DFT results

InGaZnO4 in P2/m, S on O's site, with its cations ordered, on the O site with 2 Ga + 2 Zn neighbours at a mean 2.03 Å, net spin 0 μB at charge +2 and 1 μB at charge +1, in a metastable form at charge +2 by HISS (remark: one charge is never the lowest (negative U); a lower electronic state was found; one vibration describes it poorly; such barriers missed their lab check, and real ones can be far lower) → hole capture barrier E<sub>b</sub> (classical, CCD, initial charge state q = +1) 0.35 eV
Al(N(CH3)2)2(MeCp) adsorbed on Al/Sc-terminated Al3Sc(111) by r²SCAN+rVV10//rev-vdW-DF2 (remark: the same calculation in rev-vdW-DF2 missed its lab check on binding energies) → ΔG<sub>ads</sub> (harmonic approximation, 200 °C, 10 Pa) -0.56 eV, ΔG<sub>ads</sub> (harmonic approximation, 300 °C, 10 Pa) -0.21 eV, ΔG<sub>ads</sub> (harmonic approximation, 400 °C, 10 Pa) 0.13 eV
the reaction RuCp2(g) + chd(g) → Ru(s) + C6H6(g) + 2 CpH(g), chd: 1,3-cyclohexadiene by ωB97M-V with measured sublimation enthalpies (remark: this method missed its lab check) → enthalpy change of the reaction at 298 K -0.12 eV
a-SiO<sub>2</sub> (4.1 OH/nm²), reaction [C2H3O2]* + Ru(EtCp)2 → EtCp* + [C2H3O2]Ru(EtCp) (Ru(EtCp)2 = bis(ethylcyclopentadienyl)ruthenium) at a full inhibitor layer of acetic acid (bound by AcOH + OH* → C2H3O2* + H2O; 3.4 per nm²), less one molecule per cell,, cell footprint 1.45 nm², gas pressure set to 10 Pa by transition-state theory on rev-vdW-DF2//r²SCAN+rVV10 (remark: not checked against measurements; from a constrained structure, not a true saddle; one patch of a glass that a learned potential made; the slab has a lower form; with estimated vibrations) → common logarithm of the net per-site reaction rate in s⁻¹ at 150 °C, competition from other reactions ignored -31.4, common logarithm of the net per-site reaction rate in s⁻¹ at 250 °C, competition from other reactions ignored -26.0, common logarithm of the net per-site reaction rate in s⁻¹ at 350 °C, competition from other reactions ignored -22.3
tetragonal BaTiO<sub>3</sub> in P4mm, Y<sub>Ba</sub> by r²SCAN with HSE06 band edges + a hydrogenic model with r²SCAN's band mass (remark: the perfect host is probably unstable at 0 K; the host's gap is unsure; this method missed its lab check) → (1+/0) charge transition level above the VBM 3.31 eV, (1+/0) charge transition level below the CBM 0.00 eV
β-Si3N4 in P63/m, Ge on N's site, on the N site with 3 Si neighbours at a mean 1.74 Å, net spin 1 μB at charge -2 and 0 μB at charge -3 by DD-r²SCAN (remark: it has rearranged away from the named sites; one charge is never the lowest (negative U); such values missed their lab check) → emission FWHM at 0 K for hole capture in charge state -3 0.81 eV
amorphous indium gallium zinc oxide with an atomic ratio of In:Ga:Zn = 3:1:1, O atom (neighbours Ga at 1.83 Å (which has 4 O), Zn at 2.02 Å (4 O), In at 2.22 Å (5 O), In at 2.41 Å (6 O); 3.08 Å from the defect) at an O vacancy (charge +2; the missing O was bonded to 2 In, 1 Ga and 1 Zn; nearest metals Zn at 2.1 Å, In at 2.5 Å, In at 2.5 Å, Ga at 2.7 Å and In at 3.5 Å), 1 eV broadening, energies calibrated against the measured ZnO peak by r²SCAN with a full core hole (remark: such values missed their lab check; a learned potential made the glass; includes a lasting rearrangement of the glass) → photon energy at which the O K-edge absorption cross section first reaches 0.25 Mb 532.17 eV, center of gravity of the O K-edge absorption from 528 to 548 eV 538.41 eV, X-ray absorption peak energy E<sub>p</sub> (O K edge, 1st of 2 peaks) 535.0 eV, photon energy of O K-edge absorption peak 2 of 2 541.7 eV
baddeleyite-type HfO<sub>2</sub>, Ta<sub>i</sub>, net magnetization 0 μB (q = +3), 1 μB (q = +2) by HISS (remark: the spin is unsure; a lower electronic state was found; such values missed their lab check) → vertical luminescence energy for conduction-band electron capture, initial defect charge +3 1.54 eV, optical ionization energy (vertical) for electron detrapping from charge +2 3.56 eV